Simulation summary

Q: What does PBE give for Ga2PSb (R3m) (remark: without LO-TO splitting)?
A: The highest-frequency Γ mode without LO–TO splitting is 329 cm-1.

Q: What does HSE06@PBE give for an atomically thin sheet of HfSSe (+2% equibiaxial in-plane strain)?
A: The IP is 6.5 eV.

Q: What does PBE give for Lu2NiSiS6 (P4/mmm, no. 123)?
A: The density of states within about 0.2 eV of the Fermi energy is 0.393 states/eV per atom.

Q: What does HSE06 give for an atomically thin sheet of gallium selenide (GaSe)?
A: The computed min. direct gap is 3.169 eV.

Task: estimate the PBEsol result for ordered Na0.5Li0.5BaAs (P-62m, no. 189).
Answer: electron effective mass 0.18 m₀

Q: What does PBE0@PBE give for a sheet of Pt3TeS2Se3 (+1% biaxial strain in its plane)?
A: The IP is 6.5 eV.

Q: What does PBE give for tungsten oxide (WO3) (Im-3, no. 204)?
A: The computed energy gap is 0.6 eV.
In experiments on WO3 (phase not stated), the band gap is 2.8 eV (orthorhombic).

Q: What does PBE give for a sheet of Pd5AlI2 (+1.5% uniaxial strain in its plane, at right angles to a shortest lattice vector)?
A: The work function φ is 4.3 eV.

Q: What does PBE give for LaSc2S4I (P4/mmm, no. 123) (same cell size and shape as LaSc2S4Br)?
A: The computed energy gap is 0.6 eV.

Q: What does rigid-ion Morse (force field) give for ordered Sn0.5Ge0.5O2 (I41/a, no. 88)?
A: The volume is 11 Å³ per atom.

Q: What does LDA give for MoSeO4 (P2/m, no. 10)?
A: The net magnetic moment μ is 0.0 μB/atom.

Q: What does TPSS give for ordered Cd0.5Zn0.5S (P3m1, no. 156)?
A: The hole conductivity effective mass (directional harmonic mean) is 0.442 m₀.

Task: estimate the PBE+D3(BJ) result for Cs3BrI2 (C2/m, no. 12).
Answer: hole conductivity effective mass (directional harmonic mean) 1.190 m₀, G_VRH 7.79 GPa and Young's modulus (Voigt–Reuss–Hill average) 19.35 GPa

Task: estimate the r2SCAN result for Cs3Cl2Br (P-6m2, no. 187).
Answer: electron effective mass 0.42 m₀

Task: estimate the MACE-MPA-0 (machine-learned potential) result for Ti2Sn3O10 (Cmmm).
Answer: elastic-constant Debye temperature TD 576.9 K

Q: What does PBE give for stannite-type Cu2FeGeS4 (remark: not the ground state)?
A: The net magnetic moment μ is 0.5 μB/atom.

Q: What does r2SCAN give for Cd2Sb2O7 (Fd-3m, no. 227) (remark: doubtful: it includes the strain energy of another functional's geometry)?
A: The ΔHf is -1.6 eV/atom.

Q: What does RPBE give for strontium niobium titanium oxide (Sr2NbTiO6) (P4/mmm, no. 123)?
A: The volume is 13 Å³ per atom.

Q: What does PET-MAD-S 1.6 (machine-learned potential) give for indium gallium arsenide (InGa2As3) (Pm, no. 6) (Pm site ordering, fraction of unlike pairs = 44%)?
A: The ΔHf is -0.4 eV/atom.

Q: What does PBE give for the Pt-Fe compound PtFe2 (P-3m1, no. 164)?
A: The net magnetic moment μ is 1.9 μB/atom.

Q: What does PBEsol+D3(BJ) give for Al3AsSb2 (P3m1, no. 156)?
A: The volume is 26 Å³ per atom.

Task: estimate the PBEsol result for SnSi6Ge7 (C2, no. 5) (ε_biax = +0.5% in the (100) plane).
Answer: strain energy 0.510 meV per atom and average in-plane normal stress (+ tensile, − compressive) 0.733 GPa

Q: What does HSE06@PBE give for rock salt KF?
A: The computed energy gap is 8.9 eV.
When KF (Fm-3m) is measured, the band gap is 10.9 eV (rocksalt, 80 K, direct, Γ15(3/2)-Γ1 interband threshold, optical absorption).

Q: What does PBEsol give for an atomically thin sheet of cadmium nickel bromide (CdNi2Br6) (-2% in-plane uniaxial strain perpendicular to the shortest lattice vector)?
A: The largest atomic spin magnetic moment is 1.338 Bohr magnetons, the strain energy is 2.213 meV per atom and the uniaxial stress as force per unit width (positive for tension) is -0.806 N/m.